crystal, symmetry, theory, result
Bi4TeSe2, "R-3m, no. 166", r2SCAN+D4, formation energy from the elements -0.25 eV per atom
PdAsS(100) surface, "P2_13, no. 198", r2SCAN meta-GGA, surface energy σ 0.50 J m⁻²